Calculated properties

Within ωB97M-V/SMD//B3LYP-D4, the aqueous cleavage of the Si-H bond of SiH(SiH3)2-H (a cluster model of silicon) by HF2⁻ (no further explicit waters, etchant at 1 mol/L, associative path) (remark: this method missed its lab check; with so few waters the separated reactants lie too high, so the etchant seems too reactive) is found to have a maximum Gibbs energy rise from the reactants or any minimum to a later transition state at 25 °C of 75.1 kJ mol⁻¹, a per-bond log10 TST rate (rate in s⁻¹) for 1 M etchant at T = 25 °C of -0.4 and a log10 of the bimolecular Eyring rate constant per bond (L mol⁻¹ s⁻¹, 25 °C, dilute limit) of -0.4.
An O atom (bonded to 2 Ga and 2 Zn; 2.72 Å from the defect) at an O vacancy holding two H (charge +2; as one H on metal and a hydroxyl; the missing O was bonded to 1 In, 1 Ga and 2 Zn; nearest metals In at 1.8 Å, Zn at 2.0 Å, Zn at 2.2 Å, Ga at 2.4 Å and Zn at 3.6 Å) in amorphous In-Ga-Zn-O (In:Ga:Zn = 2:1:1) was studied in HSE06 on r2SCAN geometries (remark: such values missed their lab check; a learned potential made the glass), where its ¹⁷O quadrupole coupling C_Q (eQV_zz/h) equals 4.11 MHz.
the reaction CH3C(O)NC* + O* → CH2C(O)NC* + OH* on Ru(10-15) was studied in RPBE//rev-vdW-DF2 (remark: not checked against measurements), where its ΔE_rxn (species adsorbed separately) equals 0.25 eV.
Within PBE0-D3(BJ), the gas-phase reaction MoFCl4 → MoCl4 + F is found to have a reaction enthalpy for bond cleavage at 298 K of 314.2 kJ mol⁻¹ and an entropy of reaction at 298 K and 1 bar of 134 J/(mol K).
A Si atom occupying a N lattice site in TiN (space group #225) (rich limits from the elemental reference phases or the onset of spontaneous vacancy formation, neglecting secondary compound phases) was studied in PBEsol on r2SCAN geometries (remark: not checked against measurements), where its Si impurity formation energy in the Ti-rich limit, referenced to bulk Si equals 3.98 eV and its Si impurity formation energy in the N-rich limit, referenced to bulk Si equals 6.51 eV.
Within ωB97M-V/SMD//B3LYP-D4, the bond-cleaving attack of water, assisted by ethylenediamine (en), on the Si–N bond of the Si3N4 cluster model SiF₃-N(SiH₃)₂ in the aqueous phase (3 extra explicit H2O, [etchant] = 1 M, associative alternative to the lowest pathway found) (remark: this method missed its lab check; ωB97M-V's Si-N barriers are far below those from measured etch rates) is found to have a maximum Gibbs energy rise from the reactants or any minimum to a later transition state at 25 °C of 46.9 kJ mol⁻¹.
Within r2SCAN meta-GGA, an In atom occupying a Si lattice site in 4H-SiC (4H phase, q = -1, Si lattice site with 4 Si–C distances of 1.89–1.90 Å) (remark: such values missed their lab check; the frozen core may make Si's shifts 10 to 20% too large) is found to have an initial-state Si 2p core-level binding-energy shift relative to the perfect crystal, averaged over 11 atoms 3.1 Å from the defect center of -0.51 eV.
A native Al interstitial in Al₃Os₂ (space group #139) was studied in DFT (PBEsol) (remark: not checked against measurements; uses lower magnetic states in which it wasn't relaxed), where its effective E_f of the defect in stoichiometric material at 300 °C equals 5.13 eV.
SiBr₂I* → SiBrI* + Br* on the Si-terminated Mo₅Si₃(110) surface was studied in harmonic transition-state theory on RPBE//rev-vdW-DF2 (remark: the saddle has no imaginary mode on a rigid slab), where its log10 k_fwd (s⁻¹) at 200 °C equals 13.0, its log10 k_fwd (s⁻¹) at 300 °C equals 13.1, its log10 k_fwd (s⁻¹) at 400 °C equals 13.1 and its 300 °C reverse rate constant per site at unit coverages, log10(k/s⁻¹) equals 1.8.
A Ga atom (bonded to 5 O at 1.86 to 2.28 Å) in amorphous In-Ga-Zn-O (In:Ga:Zn = 1:4:1) (defect-free, melt-quenched sample 1) was studied in LAK on r2SCAN geometries (remark: such values missed their lab check; a learned potential made the glass), where its ⁷¹Ga quadrupolar coupling constant C_Q equals -9.8 MHz.
Within r2SCAN+rVV10, a Ti atom (bonded to 4 I, and to N of the surface) of intact adsorbed TiI4 on β-Si3N4(0001) with 6.0 NH2 and 6.0 NH per nm² (coverage 0.67 per nm²) (remark: a bond of the surface opens) is found to have a minimum bond distance r_min(Ti–I) of 2.68 angstrom, a largest bonded Ti–I distance of 2.76 angstrom, a length of the Ti-N bond to the substrate of 1.92 angstrom and a height relative to the topmost heavy atom of the surface before adsorption of 2.0 angstrom.
the gas-phase reaction Cu(nacnac)(vtms) → Cu(nacnac) + SiMe3(vinyl) (nacnac: N,N'-dimethyl-2,4-pentanediiminato, vtms: vinyltrimethylsilane) was studied in PBE0-D3(BJ) (remark: this method missed its lab check), where its reaction enthalpy for bond cleavage at 298 K equals 146.6 kJ mol⁻¹ and its entropy of reaction at 298 K and 1 bar equals 194 J/(mol K).